Crystal	Symmetry	Case	Method	Remark	Result
SnTaSe4	P2/m, no. 10	ultrathin sheet, 1-layer slab	PBE+D3(BJ)	-	D(E_F) 0.489 states/eV per atom
1T-stannic selenide	-	substitutional In impurity at the Sn site, 1 out of 9	LDA (VWN)	doubtful	net spin magnetic moment per cell 0.427 Bohr magnetons; highest spin moment of any atom 0.055 Bohr magnetons
wolfram	-	(110)-oriented surface, 6.7 Å thick	AM05	-	density of states within about 0.2 eV of the Fermi energy 0.869 states/eV per atom
ordered Ge0.5Si0.5O2	C2221, no. 20	-	r²SCAN	-	length of lattice vector a 7.035 angstrom; length of lattice vector b 7.046 angstrom; unit cell dimension c 6.940 angstrom; ρ 3.180 g/cm³; avg. NN distance r_NN 1.641 angstrom; smallest interatomic separation 1.622 angstrom